Calculated properties

- Ru diffusion along the coincidence interface of Cu(111) with Ru(0001), matched at 13:12 surface cells, rotated by 16.1°, Ru strained by -2.7% and -2.7%: GGA-PBEsol (remark: the same calculation in r2SCAN missed its lab check; an idealized interface) activation energy including any defect formation (along [-101]) 1.86 eV, activation energy including any defect formation (along [1-21]) 1.86 eV, activation energy in the easiest direction minus the bulk's -0.70 eV, activation energy in the easiest direction minus the bulk's, plus the segregation energy -1.13 eV
- Ru(acac)2(CO)2 adsorbed on Ru(10-15) precovered with 5.9 NH per nm², 1.69 nm² cell, acac: acetylacetonate: RPBE//rev-vdW-DF2 (remark: the same calculation in rev-vdW-DF2 missed its lab check on clean surfaces; the search may have missed a lower arrangement of the layer) adsorption energy (negative if bound) 0.46 eV
- bare rutile GeO2(110), ordered monolayer of the phosphonic acid C6H7O3P (R-PO(OH)2 → RPO3H* + H*, R = phenyl, H* on a surface anion), 4.2 molecules per nm², 3 per cell: optB88-vdW on rev-vdW-DF2 geometries (remark: not checked against measurements; sensitive to the slab's thickness; not every molecule is bonded to the surface; protons moved, so the layer isn't quite the equation's product) reaction energy per molecule (from the uncoated surface and the gas, negative if favourable) -2.88 eV
- bilayer of a-HfO2 on top of a-InGaZnO4, O atom (bonded to 1 H at 0.98 Å and 2 Hf at 2.09 to 2.31 Å; bonded to the added H; 4.1 Å into the amorphous HfO2 from the interface) at an O vacancy with added 2 H (charge +4; 5.3 Å into the amorphous HfO2 from the interface) in a stack: PBEsol ΔSCF on HSE06 geometries (remark: atoms' shifts narrowly missed their lab check; one small model of the interface; includes a wider rearrangement of the stack; the passivant doesn't stay bonded at the defect) core-level O 1s binding-energy shift (relative to the mean line inside the amorphous HfO2 without the defect) 1.72 eV, initial-state part of the O 1s shift (relative to the mean line inside the amorphous HfO2 without the defect) 1.14 eV, final-state (screening) part of the O 1s shift (relative to the mean line inside the amorphous HfO2 without the defect) 0.58 eV
- α-quartz silicon dioxide, complex formed by boron at the silicon position and interstitial copper (B_Si–Cu_i), total spin moment of 1 μB in the -1 charge state and 0 μB in the -2 charge state, with a metastable structure in the -1 charge state: HSE (remark: it has rearranged away from the named sites; one charge is never the lowest (negative U)) transition level above valence band (-1/-2) 4.77 eV, transition level below conduction band (-1/-2) 3.05 eV
- the reaction Si3H8* → SiH3SiH2* + SiH3* on Si-terminated IrSi(011) (axes b < a < c) precovered with 5.1 F per nm², 1.57 nm² cell: RPBE//rev-vdW-DF2 (remark: the surface itself rearranges; only an estimate, as no saddle converged; the clean surface's value is doubtful; further bonds break past the saddle) energy of the transition state less that on the clean surface, both relative to the gas 0.14 eV
- an extra Rh atom in amorphous CaMgSi2O6, charge 0, mean over cells' lowest sites: r²SCAN (remark: not checked against measurements; a learned potential made the glass) solution energy (against bulk Rh) 2.92 eV, solution energy (against a free Rh atom) -2.49 eV
- HfO2/Si(001) interface, O vacancy with added 2 H (charge +2; 1.4 Å into the amorphous HfO2 from the interface; nearest its centre are Hf at 1.8 Å, O at 2.0 Å and Si at 2.1 Å) in a stack: PBEsol on HSE06 geometries (remark: atoms' shifts narrowly missed their lab check; one small model of the interface; the passivant doesn't stay bonded at the defect) initial-state O 1s binding-energy shift caused by the defect (one atom 2.5 Å from the defect's centre) 0.16 eV, initial-state O 1s binding-energy shift caused by the defect (one atom 3.2 Å from the defect's centre) 0.54 eV, initial-state Hf 4f binding-energy shift caused by the defect (one atom 3.5 Å from the defect's centre) 0.46 eV, initial-state Hf 4f binding-energy shift caused by the defect (one atom 3.9 Å from the defect's centre) 0.46 eV, initial-state O 1s binding-energy shift caused by the defect (one atom 3.9 Å from the defect's centre) 0.29 eV, initial-state O 1s binding-energy shift caused by the defect (one atom 4.3 Å from the defect's centre) 0.51 eV
- alpha-aluminum trifluoride in R-3c, No. 167, selenium at the fluorine position (Se_F), chemical potentials referenced to the elemental phases: r2SCAN with HSE06 band edges (remark: not checked against measurements) formation energy with Fermi level in mid gap 7.87 eV, most stable charge with Fermi level in mid gap 0.00 e
- 4H-carborundum, complex formed by chlorine at the carbon position and titanium at the silicon position (Cl_C–Ti_Si), 4H polytype, charge -1, spin 1, on the quasi-cubic site of C and the quasi-cubic site of Si, about Cs symmetry, nucleus: Si with 4 C at 1.81 to 1.91 Å, 3.17 Å from the atom with the most spin, mean of 4 alike: PBEsol on HSE06 geometries net spin on the atom (in its Voronoi cell) 0.016 electrons
- cubic Sc2O3 in Ia-3, Zr on Sc's site next to a vacancy of O, charge +1, on the Sc site with 6 O at 2.08 to 2.16 Å, atom: O with 1 Zr at 2.09 Å and 3 Sc at 2.12 to 2.18 Å, 2.1 Å from the defect: HSE06 ΔSCF on r2SCAN geometries (remark: such values missed their lab check) core-level O 1s binding-energy shift (relative to the perfect crystal) 0.53 eV
- Si-N bond breaking in silicon nitride (modeled by the cluster Si(NH2)(OH)2-NH2) by an aqueous etchant of HF plus H3PO4, 3 additional explicit water molecules, 1 M preassociated etchant, associative pathway: B3LYP-D4/C-PCM (remark: this method missed its lab check; ωB97M-V's Si-N barriers are far below those from measured etch rates) Gibbs energy rise at 25 °C (between the two points that set ωB97M-V's barrier) 47.4 kJ/mol
- aqueous Si-O scission with H3PO4 as the etching species (SiF3-OSi(OH)3 cluster for SiO2), microsolvated by 6 extra waters, 1 mol/L etchant, associative route: PBE0-D3(BJ)/SMD//B3LYP-D4 (remark: this method missed its lab check; no saddle was found, so a constrained structure stands in for it) Gibbs energy of the first transition state relative to the separated reactants (Si-O forms, 25 °C) 22.5 kJ/mol
- wurtzite AlN in P63mc, Ga on Al's site next to O on N's site, charge 0, spin 1/2, about Cs symmetry, nucleus: Al with 4 N at 1.87 to 1.90 Å, 6.27 Å from the atom with the most spin, mean of 2 alike: HSE (remark: this charge is never the stable one) quadrupole coupling eQVzz/h of ²⁷Al 2.21 MHz, field-gradient asymmetry η 0.31, net spin on the atom (in its Voronoi cell) 0.002 electrons, net s spin on the atom (in its PAW sphere) 0.001 electrons
- HfZrO4 in Pc, interstitial N, net spin 0 μB at charge +3 and 1 μB at charge +2, in a metastable form at charge +3: HSE06 + one-dimensional multiphonon theory (remark: the host also self-traps holes; such values missed their lab check badly, and real capture can be far faster) direct multiphonon capture cross-section at 300 K (hole capture at charge +2) 1.3e-18 cm², direct multiphonon capture cross-section at 150 K (hole capture at charge +2) 1.3e-19 cm², direct multiphonon capture cross-section at 450 K (hole capture at charge +2) 3.7e-18 cm², direct multiphonon capture coefficient at 300 K (hole capture at charge +2) 9.8e-12 cm³/s, activation energy of the capture cross-section near 300 K (hole capture at charge +2) 0.07 eV
- wurtzite gallium(III) nitride, complex formed by magnesium at the gallium position and zinc at the gallium position (Mg_Ga–Zn_Ga), spin magnetic moments of 2 and 1 μB in charge states 0 and -1, respectively: HSE (remark: depends on the cell's size; such barriers missed their lab check, and real ones can be far lower) Marcus capture barrier (hole capture at charge -1) 0.00 eV